Simulation summary

At the harmonic transition-state theory on RPBE//rev-vdW-DF2 level, the reaction SiCl4* → SiCl3* + Cl* on Si-terminated PtSi(011) (axes b < a < c) precovered with 15.8 Si per nm² (A = 1.58 nm²) (remark: the search may have missed a lower arrangement of the layer; may be too fast, as any rise to the separated fragments isn't counted) shows a log10 of the reaction probability per incident gas molecule at 300 °C of -14.3.
According to harmonic transition-state theory on RPBE//rev-vdW-DF2, bond scission in SiHBr3* yielding SiHBr2* + Br* on hexagonal MoSi2(10-11) terminated by Si atoms (remark: the saddle is mainly another motion than the bond's breaking; further bonds break past the saddle) has a log10 of the reaction probability per incident gas molecule at 300 °C of -12.0.
According to harmonic transition-state theory on optB88-vdW//rev-vdW-DF2, the splitting of surface-bound HCl into chlorine and hydrogen adatoms on the (110) face of molybdenum precovered with 8.0 nitrogen atoms per square nanometer (A = 1.12 nm²) (remark: the same calculation in rev-vdW-DF2 missed its lab check on clean surfaces' barriers; any barrier to entering the layer is left out) has a log10 of the reactive uptake coefficient at 300 °C, excluding site blocking by the layer of -4.8.
At the harmonic transition-state theory on r2SCAN+rVV10//rev-vdW-DF2 level, RhCl(CO)2* → RhCl(CO)* + CO* on Rh(111) precovered with 23.8 B atoms/nm² (A = 1.01 nm²) (remark: the same calculation in rev-vdW-DF2 missed its lab check on clean surfaces' barriers; the layer has a lower arrangement that the search missed; the barrier may be too high, as the path starts above the reactants' lowest state; the surface itself rearranges; the layer rearranges into a lower form than its reference; the slab's lower magnetic state isn't used; may be too fast, as any rise to the separated fragments isn't counted) shows a log10 of the reaction probability per incident gas molecule at 300 °C of 0.0.
According to harmonic transition-state theory on optB88-vdW//rev-vdW-DF2, the reaction Ti(N(CH3)2)4* → Ti(N(CH3)2)3* + N(CH3)2* on Si-terminated C54-TiSi2(111) precovered with 17.6 Ti per nm² (A = 1.82 nm²) (remark: the same calculation in rev-vdW-DF2 missed its lab check on clean surfaces' barriers; the barrier may be too high, as the path starts above the reactants' lowest state; the program warned about an electronic state; may be too fast, as any rise to the separated fragments isn't counted) has a log10 of the reaction probability per incident gas molecule at 300 °C of 0.0.
According to harmonic transition-state theory on optB88-vdW//rev-vdW-DF2, the reaction Ru(EtCp)(dmpd)* → Ru(CH3C(CH)CHC(CH2)CH3)(EtCp)* + H* on Ru(0001) precovered with 1.3 dmpd per nm² (1.59 nm² cell, dmpd: 2,4-dimethylpentadienyl) (remark: the same calculation in rev-vdW-DF2 missed its lab check on clean surfaces' barriers; any barrier to entering the layer is left out; may be too fast, as any rise to the separated fragments isn't counted) has a log10 of the reactive uptake coefficient at 300 °C, excluding site blocking by the layer of -0.2.
At the harmonic transition-state theory on rev-vdW-DF2 level, the reaction SiH3Cl* → SiH2Cl* + H* on Si-terminated CoSi2(111) precovered with 5.4 SiCl per nm² (A = 1.12 nm²) (remark: this method missed its lab check on clean surfaces' barriers; any barrier to entering the layer is left out; DFT didn't follow the whole path) shows a log10 of the reactive uptake coefficient at 300 °C, excluding site blocking by the layer of -5.7.
According to harmonic transition-state theory on rev-vdW-DF2, the CuAl2(001) surface reaction Al(CH3)2Cl* → Al(CH3)2* + Cl* (θ phase, Al-terminated slab, 21.9 at./nm² of preadsorbed Cu) (A = 1.46 nm²) (remark: this method missed its lab check on clean surfaces' barriers; the layer has a lower arrangement that the search missed; the barrier may be too high, as the path starts above the reactants' lowest state; the surface itself rearranges; counts from the reactant's rearranged layer; the top may be too high, as its layer is in a higher form than the reactant's; the layer is metastable) has a log10 of the reaction probability per incident gas molecule at 300 °C of 0.0.
According to harmonic transition-state theory on optB88-vdW//rev-vdW-DF2, the reaction CH3OH* → CH2OH* + H* on Ir(111) precovered with 13.6 F per nm² (1.03 nm² cell) (remark: the same calculation in rev-vdW-DF2 missed its lab check on clean surfaces' barriers; any barrier to entering the layer is left out) has a log10 of the reactive uptake coefficient at 300 °C, excluding site blocking by the layer of 0.0.
At the harmonic transition-state theory on rev-vdW-DF2 level, the reaction Ni(CO)4* → Ni(CO)3* + CO* on Al/Ni-terminated NiAl(110) precovered with 6.4 CO per nm² (A = 0.94 nm²) (remark: this method missed its lab check on clean surfaces' barriers; any barrier to entering the layer is left out; may be too fast, as any rise to the separated fragments isn't counted) shows a log10 of the reactive uptake coefficient at 300 °C, excluding site blocking by the layer of -6.1.
According to harmonic transition-state theory on r2SCAN+rVV10//rev-vdW-DF2, H transfer to the surface, AlH2(N(CH3)2)* → AlH(N(CH3)2)* + H*, on Al/Ir-terminated IrAl(110) (remark: the same calculation in rev-vdW-DF2 missed its lab check on barriers) has a log10 of the reaction probability per incident gas molecule at 300 °C of 0.0.
At the harmonic transition-state theory on optB88-vdW//rev-vdW-DF2 level, the reaction AlH(CH3)2* → AlH(CH3)* + CH3* on Al-terminated RuAl(100) precovered with 22.3 Ru per nm² (1.07 nm² cell) (remark: the same calculation in rev-vdW-DF2 missed its lab check on clean surfaces' barriers; the barrier may be far too high, as the path may not begin at the reactant's lowest pose; the program warned about an electronic state; the layer is metastable; may be too fast, as any rise to the separated fragments isn't counted; further bonds break past the saddle) shows a log10 of the reaction probability per incident gas molecule at 300 °C of 0.0.